Compound & Symmetry & Theory & Remark & CdF$_2$–BaF$_2$ mixing energy (Fm$\bar{3}$m endmembers as reference) [meV atom⁻¹] \\
\hline
Ba3CdF8 & Pm-3m & PET-OMAD-S (machine-learned potential) & doubtful: the cell and its end members may not have kept one structure & 43.42 \\